r2SCAN predicts that a substitutional Pb dopant in alpha-Bi (1 in 32) has a lattice parameter a of 4.509 Å, a lattice constant c of 12.57 Å, an average bond length at the dopant site (6 nearest neighbors) of 3.349 Å and a relative variation of the volume per atom of 0.252 %.
HSE06 predicts that tetragonal VNi2Al (110) (P4/mmm) (5.6 Å film) (remark: doubtful: the cells may be in different spin or electronic states, so their differences needn't come from the stated change) has a DOS within ~0.2 eV of E_F of 0.628 states/eV per atom.
HSE06 gives S incorporated on the O sublattice (2-fold site) in monoclinic K2H6CoP2O8 (C2/m) (1 in 16) a calculated widest band gap in the vicinity of the Fermi level of 4.787 eV, a calculated ε(lowest unoccupied) − ε(highest occupied) of 4.787 eV, a total spin magnetic moment of the cell of 6 Bohr magnetons and a largest local spin magnetic moment μ_spin of 2.729 Bohr magnetons.
HSE06 predicts that the (100) surface of Lu2Cu2In (P4/mbm) (10.9 Å film) has a calculated band gap of 0.0 eV.